Relaxed structures from a DFT study of (CH3)2NNH2 adsorbed on Mo(110) precovered with 2.3 acac per nm²

They can include metastable forms and reference structures, such as a clean host or a free molecule. Learned potentials proposed many of the starting structures, and made any amorphous part.

A slab (C22H36Mo100N2O8), relaxed in rev-vdW-DF2 with the first 50 atoms held:
168
Lattice="13.6343 0 0 -4.5448 12.8545 0 0 0 25" pbc="T T F"
Mo 0 0 6
Mo 2.727 0 6
Mo 5.454 0 6
Mo 8.181 0 6
Mo 10.907 0 6
Mo -0.909 2.571 6
Mo 1.818 2.571 6
Mo 4.545 2.571 6
Mo 7.272 2.571 6
Mo 9.998 2.571 6
Mo -1.818 5.142 6
Mo 0.909 5.142 6
Mo 3.636 5.142 6
Mo 6.363 5.142 6
Mo 9.089 5.142 6
Mo -2.727 7.713 6
Mo 0 7.713 6
Mo 2.727 7.713 6
Mo 5.454 7.713 6
Mo 8.181 7.713 6
Mo -3.636 10.284 6
Mo -0.909 10.284 6
Mo 1.818 10.284 6
Mo 4.545 10.284 6
Mo 7.272 10.284 6
Mo 0.909 1.286 8.226
Mo 3.636 1.286 8.226
Mo 6.363 1.286 8.226
Mo 9.089 1.286 8.226
Mo 11.816 1.286 8.226
Mo 0 3.856 8.226
Mo 2.727 3.856 8.226
Mo 5.454 3.856 8.226
Mo 8.181 3.856 8.226
Mo 10.907 3.856 8.226
Mo -0.909 6.427 8.226
Mo 1.818 6.427 8.226
Mo 4.545 6.427 8.226
Mo 7.272 6.427 8.226
Mo 9.999 6.427 8.226
Mo -1.818 8.998 8.226
Mo 0.909 8.998 8.226
Mo 3.636 8.998 8.226
Mo 6.363 8.998 8.226
Mo 9.089 8.998 8.226
Mo -2.727 11.569 8.226
Mo 0 11.569 8.226
Mo 2.727 11.569 8.226
Mo 5.454 11.569 8.226
Mo 8.181 11.569 8.226
Mo 0.003 0.013 10.441
Mo 10.905 0.002 10.418
Mo 4.571 2.577 10.395
Mo 7.26 2.565 10.388
Mo 12.707 2.594 10.437
Mo 0.907 5.155 10.417
Mo 2.708 7.702 10.426
Mo 5.429 7.686 10.435
Mo 10.89 7.713 10.45
Mo 8.183 0.01 10.465
Mo 1.825 2.571 10.455
Mo 9.998 2.573 10.468
Mo 3.65 5.118 10.453
Mo 6.375 5.147 10.491
Mo 9.086 5.155 10.49
Mo 11.801 5.152 10.461
Mo -0.021 7.715 10.459
Mo 8.185 7.732 10.464
Mo -3.619 10.279 10.476
Mo -0.902 10.261 10.473
Mo 1.832 10.281 10.473
Mo 4.543 10.292 10.471
Mo 7.28 10.293 10.467
Mo -1.804 12.845 10.482
Mo 0.907 12.851 10.486
Mo 1.844 6.405 12.528
Mo 6.375 1.244 12.648
Mo 11.861 1.216 12.637
Mo 0.923 1.29 12.592
Mo 9.103 1.359 12.623
Mo 8.134 3.778 12.642
Mo 0.069 3.853 12.623
Mo 2.724 3.868 12.597
Mo -0.984 6.358 12.562
Mo 4.527 6.491 12.617
Mo 0.905 8.883 12.63
Mo 3.69 8.988 12.645
Mo 6.415 9.002 12.637
Mo 0.021 11.525 12.603
Mo 5.473 11.626 12.643
Mo 8.198 11.605 12.603
Mo -2.682 11.686 12.62
Mo 3.649 1.448 12.682
Mo 5.475 3.895 12.669
Mo 9.907 6.394 12.663
Mo 7.238 6.494 12.686
Mo -1.831 8.937 12.671
Mo 9.188 9.099 12.679
Mo 2.664 11.532 12.675
Mo 10.843 3.883 12.765
O 4.057 10.644 14.089
O 10.68 2.214 14.172
O -1.264 4.545 14.197
O -1.248 12.105 14.202
O 8.514 6.004 14.3
O 5.777 6.271 14.294
O 8.661 10.31 14.345
O 1.359 11.592 14.358
C 4.944 9.592 14.533
C 6.287 10.209 14.467
C 6.165 0.093 14.628
C 4.975 0.985 14.616
C -0.553 2.249 14.558
C 7.555 9.491 14.634
C 3.556 0.552 14.686
C 11.796 1.556 14.745
C -0.275 3.685 14.728
C 6.932 4.161 14.692
C 8.318 4.665 14.697
C 5.657 4.904 14.656
H 6.311 11.303 14.732
N 0.291 9.109 14.84
H -0.621 6.748 14.933
H 0.261 1.652 15.01
N -1.143 8.792 14.997
H 0.447 10.116 15.046
H 5.128 1.875 15.236
H 6.859 3.236 15.276
H -2.277 7.104 15.541
C -1.23 7.43 15.549
H 0.834 8.565 15.531
H 3.743 5.199 15.6
H 3.358 8.633 15.63
H -1.66 10.743 15.621
H 3.473 12.505 15.648
H 10.25 4.538 15.667
H 0.851 5.227 15.726
H 8.777 8.083 15.711
H 10.547 0.204 15.848
C 7.111 0.251 15.802
H 1.732 0.561 15.83
C 4.719 4.742 15.832
C 7.808 8.592 15.819
C 4.418 8.9 15.77
C 2.786 0.858 15.944
H 7.411 1.301 15.932
C 0.462 4.216 15.921
C 9.198 4.277 15.861
H 7.045 7.809 15.902
C 11.496 0.749 15.968
H 4.967 7.968 15.95
H -2.864 9.479 15.979
C -1.791 9.712 15.96
H 9.149 3.196 16.051
H 1.321 3.569 16.146
H 4.553 3.681 16.069
H 12.3 0.018 16.152
H 2.831 1.929 16.181
H -0.834 7.409 16.586
H 5.136 5.232 16.734
H 7.817 9.193 16.75
H 4.508 9.559 16.654
H 2.076 12.768 16.736
H 3.203 0.298 16.805
H -0.191 4.246 16.816
H 8.867 4.813 16.771
H 11.408 1.397 16.861
H -1.356 9.574 16.969

A slab (C22H36Mo100N2O8), relaxed in rev-vdW-DF2 with the first 50 atoms held:
168
Lattice="13.6343 0 0 -4.5448 12.8545 0 0 0 25" pbc="T T F"
Mo 0 0 6
Mo 2.727 0 6
Mo 5.454 0 6
Mo 8.181 0 6
Mo 10.907 0 6
Mo -0.909 2.571 6
Mo 1.818 2.571 6
Mo 4.545 2.571 6
Mo 7.272 2.571 6
Mo 9.998 2.571 6
Mo -1.818 5.142 6
Mo 0.909 5.142 6
Mo 3.636 5.142 6
Mo 6.363 5.142 6
Mo 9.089 5.142 6
Mo -2.727 7.713 6
Mo 0 7.713 6
Mo 2.727 7.713 6
Mo 5.454 7.713 6
Mo 8.181 7.713 6
Mo -3.636 10.284 6
Mo -0.909 10.284 6
Mo 1.818 10.284 6
Mo 4.545 10.284 6
Mo 7.272 10.284 6
Mo 0.909 1.286 8.226
Mo 3.636 1.286 8.226
Mo 6.363 1.286 8.226
Mo 9.089 1.286 8.226
Mo 11.816 1.286 8.226
Mo 0 3.856 8.226
Mo 2.727 3.856 8.226
Mo 5.454 3.856 8.226
Mo 8.181 3.856 8.226
Mo 10.907 3.856 8.226
Mo -0.909 6.427 8.226
Mo 1.818 6.427 8.226
Mo 4.545 6.427 8.226
Mo 7.272 6.427 8.226
Mo 9.999 6.427 8.226
Mo -1.818 8.998 8.226
Mo 0.909 8.998 8.226
Mo 3.636 8.998 8.226
Mo 6.363 8.998 8.226
Mo 9.089 8.998 8.226
Mo -2.727 11.569 8.226
Mo 0 11.569 8.226
Mo 2.727 11.569 8.226
Mo 5.454 11.569 8.226
Mo 8.181 11.569 8.226
Mo 1.814 2.571 10.422
Mo 10.004 2.586 10.439
Mo 6.352 5.134 10.401
Mo 2.705 7.713 10.447
Mo 1.818 10.268 10.413
Mo 6.351 12.847 10.394
Mo -1.85 12.85 10.428
Mo 8.176 0.004 10.464
Mo 13.62 0.021 10.491
Mo -0.892 2.577 10.472
Mo 4.535 2.561 10.478
Mo 7.248 2.559 10.457
Mo 0.906 5.134 10.457
Mo 3.623 5.157 10.472
Mo 9.064 5.158 10.47
Mo 11.809 5.155 10.455
Mo -2.724 7.741 10.454
Mo -0.009 7.705 10.458
Mo 5.457 7.713 10.468
Mo 8.184 7.727 10.481
Mo -3.64 10.304 10.485
Mo -0.915 10.279 10.451
Mo 4.541 10.273 10.497
Mo 7.263 10.28 10.477
Mo 0.899 12.846 10.451
Mo -0.064 11.621 12.521
Mo 9.143 1.281 12.572
Mo 3.651 1.375 12.632
Mo 5.453 3.937 12.628
Mo 10.913 3.864 12.588
Mo 8.176 3.961 12.592
Mo -0.875 6.404 12.556
Mo 4.516 6.436 12.576
Mo 0.894 8.993 12.579
Mo 9.178 9.007 12.633
Mo 3.621 9.107 12.629
Mo -2.65 11.606 12.629
Mo 0.985 1.336 12.671
Mo 6.435 1.296 12.711
Mo 11.703 1.338 12.657
Mo -0.111 3.846 12.669
Mo 2.67 3.904 12.656
Mo 7.199 6.421 12.691
Mo 1.83 6.485 12.687
Mo 10.02 6.5 12.651
Mo 6.449 8.998 12.705
Mo -1.855 9.057 12.716
Mo 2.655 11.607 12.707
Mo 5.49 11.627 12.656
Mo 8.144 11.713 12.68
O 4.986 2.244 14.089
O 9.595 4.712 14.094
O 4.992 9.924 14.069
O -3.496 12.687 14.232
O 7.844 1.37 14.313
O 0.15 2.448 14.31
O 7.817 8.98 14.335
O 3.144 6.495 14.356
C 3.715 2.757 14.543
C 3.856 4.224 14.47
C 8.476 6.707 14.473
C 3.936 11.939 14.477
C 2.746 5.171 14.634
C 8.336 5.242 14.553
C 3.752 10.475 14.575
C 7.4 0.073 14.651
C 12.542 1.906 14.702
H 4.883 4.614 14.735
H 9.52 7.106 14.692
C 7.402 7.681 14.664
C 8.863 12.258 14.707
C 12.421 0.474 14.816
N 0.407 9.119 14.778
H 4.964 12.301 14.772
H -0.757 6.8 14.998
N -1.029 8.903 15.033
H 0.612 10.109 14.981
H 11.534 0.177 15.385
H 11.781 3.81 15.399
H 0.967 8.539 15.423
H -1.431 10.924 15.501
H 3.262 0.93 15.597
H 7.837 3.419 15.608
H 9.414 10.366 15.586
C 3.184 2.018 15.75
C 11.824 2.758 15.725
C -1.18 7.58 15.661
H 3.265 8.703 15.741
C 7.847 4.506 15.781
C 1.821 5.09 15.825
H 1.071 5.89 15.762
H -2.248 7.378 15.802
H 5.781 8.476 15.818
C 6.552 0.095 15.905
H 5.829 0.917 15.854
H 2.12 2.242 15.896
H 10.793 2.408 15.879
H 1.279 4.136 15.856
H 5.932 6.714 15.938
C 6.499 7.651 15.875
C 3.371 9.792 15.872
C 8.933 11.308 15.874
H 6.827 4.818 16.04
C -1.491 9.936 15.984
H 1.445 12.015 16.034
H -2.536 9.731 16.234
H 7.917 11.058 16.212
H 2.436 10.204 16.274
H 8.505 4.725 16.644
H -0.656 7.549 16.639
H 4.152 9.975 16.634
H 3.747 2.297 16.661
H 12.362 2.716 16.692
H -4.151 11.769 16.718
H 7.191 0.242 16.797
H 2.388 5.215 16.767
H 7.095 7.766 16.8
H -0.879 9.908 16.906

A slab (C22H36Mo100N2O8), relaxed in rev-vdW-DF2 with the first 50 atoms held:
168
Lattice="13.6343 0 0 -4.5448 12.8545 0 0 0 25" pbc="T T F"
Mo 0 0 6
Mo 2.727 0 6
Mo 5.454 0 6
Mo 8.181 0 6
Mo 10.907 0 6
Mo -0.909 2.571 6
Mo 1.818 2.571 6
Mo 4.545 2.571 6
Mo 7.272 2.571 6
Mo 9.998 2.571 6
Mo -1.818 5.142 6
Mo 0.909 5.142 6
Mo 3.636 5.142 6
Mo 6.363 5.142 6
Mo 9.089 5.142 6
Mo -2.727 7.713 6
Mo 0 7.713 6
Mo 2.727 7.713 6
Mo 5.454 7.713 6
Mo 8.181 7.713 6
Mo -3.636 10.284 6
Mo -0.909 10.284 6
Mo 1.818 10.284 6
Mo 4.545 10.284 6
Mo 7.272 10.284 6
Mo 0.909 1.286 8.226
Mo 3.636 1.286 8.226
Mo 6.363 1.286 8.226
Mo 9.089 1.286 8.226
Mo 11.816 1.286 8.226
Mo 0 3.856 8.226
Mo 2.727 3.856 8.226
Mo 5.454 3.856 8.226
Mo 8.181 3.856 8.226
Mo 10.907 3.856 8.226
Mo -0.909 6.427 8.226
Mo 1.818 6.427 8.226
Mo 4.545 6.427 8.226
Mo 7.272 6.427 8.226
Mo 9.999 6.427 8.226
Mo -1.818 8.998 8.226
Mo 0.909 8.998 8.226
Mo 3.636 8.998 8.226
Mo 6.363 8.998 8.226
Mo 9.089 8.998 8.226
Mo -2.727 11.569 8.226
Mo 0 11.569 8.226
Mo 2.727 11.569 8.226
Mo 5.454 11.569 8.226
Mo 8.181 11.569 8.226
Mo 5.478 0.028 10.421
Mo 8.201 0.006 10.422
Mo 9.096 5.133 10.447
Mo -1.812 5.164 10.427
Mo 6.38 5.156 10.41
Mo 5.458 7.688 10.406
Mo 10.909 7.697 10.445
Mo -3.605 10.306 10.424
Mo -4.517 12.852 10.445
Mo 6.356 12.851 10.436
Mo 2.761 0.009 10.459
Mo 1.803 2.558 10.461
Mo 4.516 2.586 10.496
Mo 7.278 2.575 10.453
Mo 10.014 2.557 10.486
Mo 12.714 2.568 10.494
Mo 3.632 5.12 10.491
Mo 0.898 5.167 10.451
Mo -0.015 7.716 10.452
Mo 2.728 7.717 10.456
Mo 8.168 7.725 10.492
Mo -0.908 10.292 10.476
Mo 1.792 10.303 10.462
Mo 4.53 10.299 10.453
Mo 7.267 10.273 10.476
Mo 6.413 1.289 12.537
Mo 3.627 8.957 12.531
Mo 0.87 1.152 12.625
Mo 11.81 1.185 12.629
Mo -0.063 3.804 12.633
Mo 8.135 3.907 12.583
Mo 1.769 6.389 12.595
Mo 4.517 6.36 12.637
Mo 7.33 6.435 12.649
Mo 10.048 6.377 12.593
Mo 6.179 8.915 12.638
Mo -1.843 8.972 12.624
Mo 0.878 8.976 12.64
Mo 8.117 11.457 12.612
Mo -2.739 11.562 12.634
Mo 2.706 11.581 12.638
Mo 9.089 1.292 12.651
Mo 3.681 1.375 12.658
Mo 2.622 3.832 12.678
Mo 5.567 3.893 12.684
Mo 10.868 3.945 12.707
Mo -0.913 6.478 12.731
Mo 9.125 8.975 12.656
Mo 5.42 11.511 12.658
Mo 0.031 11.681 12.697
O 2.392 9.937 14.056
O 10.508 1.699 14.219
O 7.048 7.869 14.237
O -0.408 1.32 14.272
O 3.544 2.812 14.299
O 2.358 5.316 14.318
O -2.237 10.34 14.313
O 5.755 10.289 14.317
C 0.145 10.379 14.463
C -0.244 2.678 14.633
C 3.62 5.879 14.645
C 8.211 8.565 14.645
H 0.095 9.258 14.647
C 8.187 10.056 14.551
C 6.973 10.927 14.595
C 1.498 10.957 14.558
C -1.107 11.114 14.641
C 10.76 2.999 14.699
C 4.728 3.47 14.691
C 12.145 3.454 14.728
C 4.726 4.927 14.753
H 0.313 5.541 15.089
N -0.244 6.405 15.052
H 0.473 7.154 15.139
H 9.002 10.476 15.155
H -1.416 4.357 15.341
H 5.579 5.323 15.314
H 5.728 1.689 15.388
H 8.776 3.296 15.485
H 2.8 7.706 15.473
H -2.136 8.071 15.472
H 1.606 2.154 15.599
C 5.497 2.708 15.742
C 3.535 6.928 15.733
H 3.085 11.919 15.666
H -2.347 12.536 15.66
H 6.022 12.541 15.673
C 0.735 2.797 15.783
C 9.825 3.426 15.801
H 9.13 6.947 15.764
C 2.05 11.579 15.821
C 6.876 11.857 15.783
C -1.384 12.025 15.813
H 1.131 3.817 15.891
H 4.509 7.426 15.863
C 8.754 7.971 15.918
H 7.785 12.469 15.874
H -0.613 12.797 15.924
H 6.446 3.208 15.978
H 9.985 4.484 16.053
H 1.449 12.443 16.127
N -1.093 6.424 16.232
H 9.555 8.595 16.323
C -1.602 7.775 16.385
H -0.78 8.504 16.574
H 2.043 10.838 16.642
H 0.254 2.49 16.732
H 4.897 2.63 16.67
H 9.995 2.813 16.708
H 3.245 6.468 16.699
H 7.936 7.932 16.663
H 6.743 11.263 16.707
H -1.442 11.442 16.753
H -2.287 7.8 17.241
H 0.063 5.023 17.311
C -0.313 6.048 17.413
H 0.546 6.735 17.58
H -0.973 6.09 18.291

A slab (C22H36Mo100N2O8), relaxed in rev-vdW-DF2 with the first 50 atoms held:
168
Lattice="13.6343 0 0 -4.5448 12.8545 0 0 0 25" pbc="T T F"
Mo 0 0 6
Mo 2.727 0 6
Mo 5.454 0 6
Mo 8.181 0 6
Mo 10.907 0 6
Mo -0.909 2.571 6
Mo 1.818 2.571 6
Mo 4.545 2.571 6
Mo 7.272 2.571 6
Mo 9.998 2.571 6
Mo -1.818 5.142 6
Mo 0.909 5.142 6
Mo 3.636 5.142 6
Mo 6.363 5.142 6
Mo 9.089 5.142 6
Mo -2.727 7.713 6
Mo 0 7.713 6
Mo 2.727 7.713 6
Mo 5.454 7.713 6
Mo 8.181 7.713 6
Mo -3.636 10.284 6
Mo -0.909 10.284 6
Mo 1.818 10.284 6
Mo 4.545 10.284 6
Mo 7.272 10.284 6
Mo 0.909 1.286 8.226
Mo 3.636 1.286 8.226
Mo 6.363 1.286 8.226
Mo 9.089 1.286 8.226
Mo 11.816 1.286 8.226
Mo 0 3.856 8.226
Mo 2.727 3.856 8.226
Mo 5.454 3.856 8.226
Mo 8.181 3.856 8.226
Mo 10.907 3.856 8.226
Mo -0.909 6.427 8.226
Mo 1.818 6.427 8.226
Mo 4.545 6.427 8.226
Mo 7.272 6.427 8.226
Mo 9.999 6.427 8.226
Mo -1.818 8.998 8.226
Mo 0.909 8.998 8.226
Mo 3.636 8.998 8.226
Mo 6.363 8.998 8.226
Mo 9.089 8.998 8.226
Mo -2.727 11.569 8.226
Mo 0 11.569 8.226
Mo 2.727 11.569 8.226
Mo 5.454 11.569 8.226
Mo 8.181 11.569 8.226
Mo 0.006 0.008 10.448
Mo -0.884 2.55 10.446
Mo 4.574 2.579 10.387
Mo 7.263 2.563 10.394
Mo 0.927 5.145 10.422
Mo -0.018 7.713 10.448
Mo 2.714 7.697 10.428
Mo 5.427 7.684 10.432
Mo 6.386 12.848 10.418
Mo 8.194 0.006 10.461
Mo 1.829 2.576 10.463
Mo 10.002 2.573 10.463
Mo 3.659 5.116 10.451
Mo 6.381 5.146 10.499
Mo 11.806 5.145 10.456
Mo 9.072 5.156 10.496
Mo 8.186 7.732 10.472
Mo 10.887 7.706 10.455
Mo -3.625 10.272 10.467
Mo -0.902 10.262 10.459
Mo 1.833 10.286 10.469
Mo 4.545 10.288 10.47
Mo 7.277 10.288 10.472
Mo -1.817 12.851 10.476
Mo 0.912 12.851 10.479
Mo -0.93 6.394 12.548
Mo 1.843 6.404 12.525
Mo 9.11 1.298 12.598
Mo 3.708 1.385 12.633
Mo 2.729 3.82 12.623
Mo -0.026 3.926 12.641
Mo 5.469 3.876 12.647
Mo 10.903 3.864 12.611
Mo 4.534 6.474 12.62
Mo 0.907 8.898 12.616
Mo 3.695 8.977 12.64
Mo 6.408 9.005 12.634
Mo 0.023 11.514 12.616
Mo -2.635 11.635 12.613
Mo 8.243 11.614 12.613
Mo 6.367 1.22 12.663
Mo 0.971 1.253 12.739
Mo 11.768 1.273 12.653
Mo 8.193 3.707 12.694
Mo 9.956 6.338 12.666
Mo 7.242 6.485 12.666
Mo -1.841 8.953 12.666
Mo 9.188 9.095 12.673
Mo 2.668 11.523 12.671
Mo 5.481 11.627 12.658
O 1.178 2.942 14.144
O 4.065 10.66 14.086
O 13.139 0.608 14.213
O 8.507 5.968 14.264
O 5.782 6.286 14.3
O 8.666 10.277 14.348
O -1.255 12.025 14.253
O 1.367 11.581 14.355
C 12.409 2.896 14.545
C 4.936 9.591 14.528
C 6.284 10.2 14.472
C 6.145 0.089 14.641
C 4.933 0.949 14.628
C 5.637 4.918 14.629
C 7.548 9.476 14.635
C 3.52 0.501 14.662
C 0.064 3.593 14.741
C 6.896 4.143 14.668
C 8.287 4.644 14.704
H 6.298 11.297 14.735
C 12.154 1.456 14.758
H -0.539 6.686 14.797
N 0.303 9.09 14.823
H 11.596 3.486 15.006
N -1.121 8.725 14.961
H 0.423 10.099 15.041
H 5.064 1.852 15.233
H 6.804 3.235 15.274
H -2.201 6.989 15.462
C -1.161 7.338 15.451
H 0.859 8.556 15.511
H 3.721 5.231 15.562
H 3.338 8.641 15.618
H 1.625 0.623 15.695
H 8.754 8.042 15.694
H -1.697 10.632 15.664
H 3.471 12.56 15.661
C 7.076 0.253 15.826
H 10.153 4.624 15.779
C 4.683 4.745 15.791
H 1.216 5.052 15.831
C 7.792 8.562 15.811
C 4.399 8.902 15.764
C 2.68 0.893 15.853
C 9.106 4.316 15.927
H 7.018 7.79 15.89
H 4.942 7.967 15.946
C 11.526 0.968 16.027
H 7.319 1.313 15.99
H 2.733 1.976 16.03
H 4.488 3.683 15.999
C 0.397 4.334 15.998
H -2.866 9.319 15.964
C -1.801 9.584 15.961
H 6.738 12.753 15.967
H 9.083 3.24 16.145
H 10.597 1.52 16.231
H -0.487 4.874 16.366
H -0.73 7.282 16.473
H 4.488 9.562 16.647
H 5.101 5.204 16.709
H 7.814 9.155 16.746
H 2.053 12.717 16.746
H 3.042 0.372 16.761
H 0.707 3.629 16.793
H 8.714 4.861 16.809
H 12.212 1.113 16.885
H -1.366 9.416 16.965

A slab (C22H36Mo100N2O8), relaxed in rev-vdW-DF2 with the first 50 atoms held:
168
Lattice="13.6343 0 0 -4.5448 12.8545 0 0 0 25" pbc="T T F"
Mo 0 0 6
Mo 2.727 0 6
Mo 5.454 0 6
Mo 8.181 0 6
Mo 10.907 0 6
Mo -0.909 2.571 6
Mo 1.818 2.571 6
Mo 4.545 2.571 6
Mo 7.272 2.571 6
Mo 9.998 2.571 6
Mo -1.818 5.142 6
Mo 0.909 5.142 6
Mo 3.636 5.142 6
Mo 6.363 5.142 6
Mo 9.089 5.142 6
Mo -2.727 7.713 6
Mo 0 7.713 6
Mo 2.727 7.713 6
Mo 5.454 7.713 6
Mo 8.181 7.713 6
Mo -3.636 10.284 6
Mo -0.909 10.284 6
Mo 1.818 10.284 6
Mo 4.545 10.284 6
Mo 7.272 10.284 6
Mo 0.909 1.286 8.226
Mo 3.636 1.286 8.226
Mo 6.363 1.286 8.226
Mo 9.089 1.286 8.226
Mo 11.816 1.286 8.226
Mo 0 3.856 8.226
Mo 2.727 3.856 8.226
Mo 5.454 3.856 8.226
Mo 8.181 3.856 8.226
Mo 10.907 3.856 8.226
Mo -0.909 6.427 8.226
Mo 1.818 6.427 8.226
Mo 4.545 6.427 8.226
Mo 7.272 6.427 8.226
Mo 9.999 6.427 8.226
Mo -1.818 8.998 8.226
Mo 0.909 8.998 8.226
Mo 3.636 8.998 8.226
Mo 6.363 8.998 8.226
Mo 9.089 8.998 8.226
Mo -2.727 11.569 8.226
Mo 0 11.569 8.226
Mo 2.727 11.569 8.226
Mo 5.454 11.569 8.226
Mo 8.181 11.569 8.226
Mo 10.893 0 10.409
Mo 13.626 0.008 10.437
Mo 4.548 2.567 10.393
Mo 7.269 2.595 10.416
Mo 9.094 5.145 10.447
Mo -1.798 5.16 10.418
Mo -0.002 7.711 10.439
Mo 2.704 7.691 10.43
Mo 5.452 7.705 10.418
Mo 1.834 10.291 10.445
Mo 5.447 0 10.468
Mo 8.176 0.016 10.461
Mo 1.814 2.55 10.456
Mo -0.901 2.576 10.518
Mo 10.012 2.557 10.485
Mo 0.917 5.121 10.459
Mo 3.649 5.136 10.487
Mo 6.36 5.154 10.501
Mo 8.176 7.714 10.464
Mo 10.885 7.722 10.453
Mo -3.625 10.266 10.47
Mo -0.903 10.267 10.46
Mo 4.538 10.281 10.47
Mo 7.287 10.282 10.47
Mo -1.826 12.838 10.472
Mo -0.9 6.372 12.52
Mo 0.916 1.341 12.643
Mo 6.356 1.286 12.649
Mo 9.082 1.362 12.622
Mo 2.805 3.906 12.646
Mo 8.201 3.853 12.604
Mo 9.951 6.431 12.579
Mo 1.832 6.469 12.624
Mo 4.547 6.551 12.619
Mo 0.919 8.92 12.599
Mo 3.713 9.039 12.603
Mo 6.439 8.989 12.644
Mo 0.058 11.535 12.591
Mo 5.5 11.601 12.609
Mo 8.216 11.602 12.608
Mo -2.715 11.659 12.594
Mo 11.804 1.134 12.733
Mo 3.628 1.361 12.674
Mo 5.49 3.803 12.686
Mo -0.059 3.869 12.688
Mo 10.891 3.943 12.679
Mo 7.281 6.329 12.667
Mo -1.814 8.972 12.669
Mo 9.164 9.034 12.716
Mo 2.657 11.546 12.665
O 4.101 10.665 14.043
O -1.236 12.283 14.079
O 10.321 1.48 14.308
O 0.534 2.496 14.31
O 5.796 6.138 14.267
O 3.07 6.45 14.3
O 8.699 10.279 14.36
O 1.371 11.597 14.364
C 4.977 9.603 14.512
C 6.324 10.216 14.47
C 6.21 0.088 14.649
C 12.847 1.996 14.576
C 10.508 2.851 14.637
C 11.929 3.195 14.61
C 4.181 4.301 14.628
C 2.926 5.084 14.614
C 7.58 9.461 14.622
C 3.632 0.65 14.726
C 5.058 1.007 14.653
C 5.574 4.807 14.685
N 0.389 9.049 14.805
H 6.362 11.291 14.794
H -0.652 6.689 14.886
N -1.058 8.772 14.958
H 0.583 10.036 15.069
H 5.257 1.894 15.261
H 4.076 3.41 15.254
H -1.405 3.99 15.318
H 0.924 8.437 15.441
H -2.261 7.152 15.542
C -1.198 7.417 15.522
H -1.483 10.757 15.543
H 8.591 3.097 15.582
H 1.037 5.375 15.609
H 3.374 8.652 15.603
H 3.569 12.531 15.611
H 13.427 0.218 15.696
H 8.78 8.019 15.669
C 4.429 8.926 15.748
C 7.181 0.223 15.804
H 1.782 0.746 15.814
C 12.829 1.133 15.827
C 9.65 3.297 15.789
C 2 4.875 15.791
H 7.382 4.865 15.843
H 7.038 7.752 15.838
C 7.81 8.53 15.789
H 1.787 3.809 15.944
H 4.971 7.992 15.944
H -2.757 9.568 15.901
C -1.672 9.739 15.898
C 2.853 0.896 15.982
H 7.433 1.277 15.974
H 9.77 4.375 15.968
C 6.346 4.521 15.951
H 11.8 0.827 16.06
H 6.353 3.451 16.204
H 2.999 1.926 16.335
H -0.769 7.378 16.545
H 4.513 9.596 16.623
H -0.404 1.705 16.687
H 9.935 2.748 16.709
H 2.452 5.295 16.711
H 7.817 9.094 16.741
H 2.177 12.674 16.728
H 3.191 0.216 16.788
H 5.887 5.067 16.798
H -1.261 9.601 16.916
